Simulation summary

Nb/N co-doped Hf0.5Zr0.5O2 (antipolar o-phase, Pbca, 6.25% Nb on cation sites, 3.12% N on anion sites), σ = 0, single SQS configuration, Hf15Zr15Nb2O62N2 by r2SCAN+rVV10 (remark: not checked against measurements) => shortest edge of the pseudocubic cell 5.005 Å, middle edge of the pseudocubic cell 5.063 Å, longest edge of the pseudocubic cell 5.232 Å
antipolar o-ZrO2 (Pbca) containing 3.12% Y and 3.12% Ga on a cation basis plus compensating V_O on 1.56% of the O sublattice, σ = 0, single SQS configuration, Zr30YGaO63 by DFT-PBEsol (remark: not checked against measurements) => shortest edge of the pseudocubic cell 5.029 Å, middle edge of the pseudocubic cell 5.084 Å, longest edge of the pseudocubic cell 5.243 Å
tetragonal (P42/nmc) HfO2 with Sn on 3.12% of the cation sites, stress-free, one quasi-random Hf31SnO64 cell by DFT (r2SCAN) (remark: not checked against measurements; the atoms moved further after the cell was relaxed, which leaves some stress) => shortest edge of the pseudocubic cell 5.060 Å, middle edge of the pseudocubic cell 5.060 Å, longest edge of the pseudocubic cell 5.214 Å
antipolar orthorhombic (Pbca) ZrO2 with Ca on 3.12% of the cation sites and compensating vacancies on 1.56% of the O sites, clamped to the polar phase's (001) plane at -2% biaxial strain, in its own lowest orientation, one quasi-random Zr31CaO63 cell by r2SCAN+rVV10 (remark: not checked against measurements) => shortest edge of the pseudocubic cell 4.963 Å, middle edge of the pseudocubic cell 5.167 Å, longest edge of the pseudocubic cell 5.276 Å
tetragonal Hf0.5Zr0.5O2 (P42/nmc) whose cation sites are 6.25% La and 3.12% Ti and whose O sites are 1.56% vacant for charge compensation, σ = 0, single SQS configuration, Zr15Hf14La2TiO63 by DFT (r2SCAN) (remark: not checked against measurements) => shortest edge of the pseudocubic cell 5.117 Å, middle edge of the pseudocubic cell 5.134 Å, longest edge of the pseudocubic cell 5.222 Å
P21/c-phase ZrO2 doped with germanium (6.25% of cations) and containing uncompensated oxygen vacancies (1.56% of oxygen sites), σ = 0, single SQS configuration, Zr30Ge2O63 by DFT-PBEsol (remark: not checked against measurements) => shortest edge of the pseudocubic cell 5.118 Å, middle edge of the pseudocubic cell 5.195 Å, longest edge of the pseudocubic cell 5.308 Å
Ca-doped antipolar orthorhombic Pbca HfO2 with 3.12% Ca on the cation sites and 1.56% charge-compensating O vacancies on the O sites, film constrained in plane to the (001) net of the polar phase, biaxially strained by -1%, own lowest-energy orientation, alloy modeled by one Hf31CaO63 SQS by DFT (r2SCAN) (remark: not checked against measurements) => shortest edge of the pseudocubic cell 4.983 Å, middle edge of the pseudocubic cell 5.106 Å, longest edge of the pseudocubic cell 5.198 Å
monoclinic Hf0.5Zr0.5O2 of space group P21/c doped with Gd at a 3.12% cation-site fraction and F at a 1.56% anion-site fraction, σ = 0, single SQS configuration, Zr16Hf15GdO63F by r2SCAN+rVV10 (remark: not checked against measurements) => shortest edge of the pseudocubic cell 5.124 Å, middle edge of the pseudocubic cell 5.218 Å, longest edge of the pseudocubic cell 5.287 Å
monoclinic (P21/c) Hf0.5Zr0.5O2 with Sc on 12.5% of the cation sites and compensating vacancies on 3.12% of the O sites, stress-free, one quasi-random Hf14Zr14Sc4O62 cell by hybrid DFT (HSE06) (remark: not checked against measurements) => shortest edge of the pseudocubic cell 5.153 Å, middle edge of the pseudocubic cell 5.169 Å, longest edge of the pseudocubic cell 5.304 Å
t-phase ZrO2 (P42/nmc) with 12.5% Ga (cation-site basis) and 3.12% compensating O vacancies (O-site basis), σ = 0, single SQS configuration, Zr28Ga4O62 by DFT-PBEsol (remark: not checked against measurements; the tetragonal cell is distorted, and is tetragonal only on average) => shortest edge of the pseudocubic cell 5.052 Å, middle edge of the pseudocubic cell 5.095 Å, longest edge of the pseudocubic cell 5.136 Å
tetragonal Hf0.5Zr0.5O2:Sn (P42/nmc, Sn at 6.25% of cations), σ = 0, single SQS configuration, Hf15Zr15Sn2O64 by DFT (r2SCAN) (remark: not checked against measurements; the tetragonal cell has distorted in this method) => shortest edge of the pseudocubic cell 5.087 Å, middle edge of the pseudocubic cell 5.092 Å, longest edge of the pseudocubic cell 5.246 Å
monoclinic ZrO2 (P21/c) alloyed with C at 12.5% of the metal sites, σ = 0, single SQS configuration, Zr28C4O64 by r2SCAN+rVV10 (remark: not checked against measurements) => shortest edge of the pseudocubic cell 5.150 Å, middle edge of the pseudocubic cell 5.202 Å, longest edge of the pseudocubic cell 5.345 Å
Al/F co-doped HfO2 (antipolar o-phase, Pbca, 6.25% Al on cation sites, 3.12% F on anion sites), σ = 0, single SQS configuration, Hf30Al2O62F2 by DFT-PBEsol (remark: not checked against measurements) => shortest edge of the pseudocubic cell 4.980 Å, middle edge of the pseudocubic cell 5.039 Å, longest edge of the pseudocubic cell 5.187 Å
antipolar orthorhombic (Pbca) ZrO2 with Sc on 6.25% of the cation sites, compensating vacancies on 1.56% of the O sites and uncompensated vacancies on 1.56% of the O sites, stress-free, one quasi-random Zr30Sc2O62 cell by DFT (r2SCAN) (remark: not checked against measurements) => shortest edge of the pseudocubic cell 5.045 Å, middle edge of the pseudocubic cell 5.101 Å, longest edge of the pseudocubic cell 5.256 Å
monoclinic Hf0.5Zr0.5O2 (P21/c) alloyed with Ge at 6.25% of the metal sites, film constrained in plane to the (001) net of the polar phase, biaxially strained by 0%, own lowest-energy orientation, alloy modeled by one Hf15Zr15Ge2O64 SQS by DFT-PBEsol (remark: not checked against measurements) => shortest edge of the pseudocubic cell 5.014 Å, middle edge of the pseudocubic cell 5.261 Å, longest edge of the pseudocubic cell 5.267 Å
polar orthorhombic (Pca21) ZrO2 with Sr on 3.12% of the cation sites and compensating vacancies on 1.56% of the O sites, clamped to the polar phase's (111) plane at +2% biaxial strain, in its own lowest orientation, one quasi-random Zr31SrO63 cell by DFT (LDA) (remark: not checked against measurements) => shortest edge of the pseudocubic cell 5.063 Å, middle edge of the pseudocubic cell 5.085 Å, longest edge of the pseudocubic cell 5.262 Å
antipolar o-HfO2 (Pbca) containing 6.25% Al and 3.12% Ce on a cation basis plus compensating V_O on 1.56% of the O sublattice, σ = 0, single SQS configuration, Hf29Al2CeO63 by DFT-PBEsol (remark: not checked against measurements) => shortest edge of the pseudocubic cell 4.995 Å, middle edge of the pseudocubic cell 5.032 Å, longest edge of the pseudocubic cell 5.198 Å
P21/c Hf0.5Zr0.5O2 with 6.25% of the cations replaced by La, charge-balanced by O vacancies at 1.56% site concentration, film constrained in plane to the (001) net of the polar phase, biaxially strained by +1%, own lowest-energy orientation, alloy modeled by one Hf15Zr15La2O63 SQS by DFT (LDA) (remark: not checked against measurements) => shortest edge of the pseudocubic cell 5.072 Å, middle edge of the pseudocubic cell 5.196 Å, longest edge of the pseudocubic cell 5.277 Å
t-phase HfO2 (P42/nmc) with 3.12% Be (cation-site basis) and 1.56% compensating O vacancies (O-site basis), film constrained in plane to the (001) net of the polar phase, biaxially strained by -2%, own lowest-energy orientation, alloy modeled by one Hf31BeO63 SQS by r2SCAN+rVV10 (remark: not checked against measurements; the tetragonal cell is distorted, and is tetragonal only on average) => shortest edge of the pseudocubic cell 4.932 Å, middle edge of the pseudocubic cell 5.103 Å, longest edge of the pseudocubic cell 5.127 Å
tetragonal P42/nmc Hf0.5Zr0.5O2 with Sc and Ta substituting 12.5% and 12.5% of the cations, respectively, σ = 0, single SQS configuration, Hf12Zr12Sc4Ta4O64 by DFT (LDA) (remark: not checked against measurements) => shortest edge of the pseudocubic cell 5.004 Å, middle edge of the pseudocubic cell 5.013 Å, longest edge of the pseudocubic cell 5.099 Å
P42/nmc-phase Hf0.5Zr0.5O2 whose cation sites are 3.12% Ta and whose anion sites are 1.56% N, σ = 0, single SQS configuration, Zr16Hf15TaO63N by DFT (LDA) (remark: not checked against measurements) => shortest edge of the pseudocubic cell 5.017 Å, middle edge of the pseudocubic cell 5.018 Å, longest edge of the pseudocubic cell 5.107 Å
tetragonal ZrO2:Ge (P42/nmc, Ge at 12.5% of cations), σ = 0, single SQS configuration, Zr28Ge4O64 by r2SCAN+rVV10 (remark: not checked against measurements; the tetragonal cell is distorted, and is tetragonal only on average) => shortest edge of the pseudocubic cell 5.036 Å, middle edge of the pseudocubic cell 5.056 Å, longest edge of the pseudocubic cell 5.238 Å
antipolar orthorhombic (Pbca) HfO2, clamped to the polar phase's (011) plane at +3% biaxial strain, in its own lowest orientation by DFT-PBEsol (remark: not checked against measurements) => shortest edge of the pseudocubic cell 4.999 Å, middle edge of the pseudocubic cell 5.074 Å, longest edge of the pseudocubic cell 5.385 Å
P21/c Hf0.5Zr0.5O2 with 3.12% of the cations replaced by Mg, charge-balanced by O vacancies at 1.56% site concentration, film constrained in plane to the (111) net of the polar phase, biaxially strained by +2%, own lowest-energy orientation, alloy modeled by one Zr16Hf15MgO63 SQS by r2SCAN+rVV10 (remark: not checked against measurements) => shortest edge of the pseudocubic cell 4.960 Å, middle edge of the pseudocubic cell 5.111 Å, longest edge of the pseudocubic cell 5.318 Å
tetragonal (P42/nmc) ZrO2 with Al on 12.5% of the cation sites and compensating vacancies on 3.12% of the O sites, with the dopants filling adjacent cation planes in turn, normal to the polar phase's a axis, Zr28Al4O62 supercell, cell shape and volume relaxed to zero stress by DFT (r2SCAN) (remark: not checked against measurements; the tetragonal cell is distorted, and is tetragonal only on average) => shortest edge of the pseudocubic cell 5.066 Å, middle edge of the pseudocubic cell 5.084 Å, longest edge of the pseudocubic cell 5.203 Å
P21/c Hf0.5Zr0.5O2 with 6.25% of the cations replaced by Mg, charge-balanced by O vacancies at 3.12% site concentration, σ = 0, single SQS configuration, Hf15Zr15Mg2O62 by DFT (LDA) (remark: not checked against measurements) => shortest edge of the pseudocubic cell 5.078 Å, middle edge of the pseudocubic cell 5.124 Å, longest edge of the pseudocubic cell 5.236 Å
P21/c Hf0.5Zr0.5O2 with 12.5% of the cations replaced by Dy, charge-balanced by O vacancies at 3.12% site concentration, σ = 0, single SQS configuration, Hf14Zr14Dy4O62 by DFT (LDA) (remark: not checked against measurements) => shortest edge of the pseudocubic cell 5.118 Å, middle edge of the pseudocubic cell 5.173 Å, longest edge of the pseudocubic cell 5.263 Å
tetragonal ZrO2:Ti (P42/nmc, Ti at 12.5% of cations), film constrained in plane to the (001) net of the polar phase, biaxially strained by +2%, own lowest-energy orientation, alloy modeled by one Zr28Ti4O64 SQS by r2SCAN+rVV10 (remark: not checked against measurements; the tetragonal cell is distorted, and is tetragonal only on average) => shortest edge of the pseudocubic cell 5.026 Å, middle edge of the pseudocubic cell 5.117 Å, longest edge of the pseudocubic cell 5.365 Å
tetragonal (P42/nmc) ZrO2 with Al on 6.25% of the cation sites, Ga on 6.25% of the cation sites and compensating vacancies on 3.12% of the O sites, stress-free, one quasi-random Zr28Al2Ga2O62 cell by r2SCAN+rVV10 (remark: not checked against measurements; the tetragonal cell is distorted, and is tetragonal only on average) => shortest edge of the pseudocubic cell 5.051 Å, middle edge of the pseudocubic cell 5.075 Å, longest edge of the pseudocubic cell 5.175 Å
tetragonal Hf0.5Zr0.5O2:Ge (P42/nmc, Ge at 3.12% of cations), σ = 0, single SQS configuration, Zr16Hf15GeO64 by DFT (r2SCAN) (remark: not checked against measurements) => shortest edge of the pseudocubic cell 5.070 Å, middle edge of the pseudocubic cell 5.072 Å, longest edge of the pseudocubic cell 5.213 Å
monoclinic HfO2 (P21/c) alloyed with Ti at 37.5% of the metal sites, σ = 0, single SQS configuration, Hf20Ti12O64 by DFT (LDA) (remark: not checked against measurements) => shortest edge of the pseudocubic cell 4.935 Å, middle edge of the pseudocubic cell 5.032 Å, longest edge of the pseudocubic cell 5.137 Å
germanium-doped ZrO2, antipolar orthorhombic phase (Pbca), dopant concentration 6.25% of cation sites, film constrained in plane to the (111) net of the polar phase, biaxially strained by +2%, own lowest-energy orientation, alloy modeled by one Zr30Ge2O64 SQS by r2SCAN+rVV10 (remark: not checked against measurements) => shortest edge of the pseudocubic cell 5.077 Å, middle edge of the pseudocubic cell 5.098 Å, longest edge of the pseudocubic cell 5.292 Å